Computed values

Within r2SCAN, a (11-21) slab of trigonal PbGe2O6 (P-31m) is found to have a surface energy γ of 1.40 J/m². AgCuF4 (P21) was studied in r2SCAN, where its heat of formation equals -1.57 eV/atom. As measured, Cr2N (P-31m) has a Young's modulus of 313.8 GPa (hexagonal). β-Cr2N was studied in PBEsol, where its rigidity modulus equals 155 GPa and its elastic modulus (E) equals 401 GPa. monoclinic Nb2NiN4 (C2/m) was studied in r2SCAN, where its heat of formation equals -0.68 eV/atom.